DFT results

At the r²SCAN+rVV10 level, an N atom (bonded to 2 H and N, and to Zr of the surface) of intact adsorbed N2H4 on hydroxylated monoclinic ZrO₂ (-111) facet with 4.5 μ-OH groups per nm² (adsorbate coverage of 0.75 per nm²) shows a shortest bond length N-H of 1.01 Å, a longest bond length N-H of 1.02 Å, a bond length N-N of 1.44 Å, a bond length N-Zr (to the surface) of 2.41 Å and a height above the adsorbate-free surface's top heavy atom of 0.8 Å.